First-principles data

Within PBEsol+SOC, MgHfAuZn in F-43m is found to have a density of states within about 0.2 eV of the Fermi level of 0.352 states/eV per atom, a mean Fermi velocity of 6.665 10⁵ m/s, a shear modulus (Hill average) of 47.01 GPa, a Young's modulus (Hill average) of 124.5 GPa, an elastic constant C11 of 150.8 GPa and an elastic constant C12 of 101.2 GPa.
Within HSE06 hybrid DFT, hafnium germanide (HfGe2) in P6_222 is found to have a lowest optical phonon at the zone centre (negative if imaginary) of 85.22 cm⁻¹.
niobium selenide (NbSe) in P6_3/mmc (in the NbS lattice) was studied in HSE06 hybrid DFT, where its lowest optical phonon at the zone centre (negative if imaginary) equals 182.5 cm⁻¹.
Within DFT-LDA, scandium telluride (Sc2Te) in P-3m1 is found to have a density of states within about 0.2 eV of the Fermi level of 1.633 states/eV per atom and a mean Fermi velocity of 1.613 10⁵ m/s.
Within PET-MAD-S 1.6+D3(BJ) (machine-learned potential), sodium platinum bromide (Na2PtBr6) in R-3 is found to have a bulk modulus of 19 GPa.
Within DFT (PBEsol), PbFCl-type SrFI (remark: without LO-TO splitting) is found to have a top optical phonon of 289 cm-1.
La2Y2PSbBi2 in P2/m was studied in HSE06 hybrid DFT, where its volume equals 31.2 Å³/atom.
titanium iron oxide (TiFeO3) in Amm2 was studied in DFT (PBEsol), where its net moment equals 0.80 μB/atom.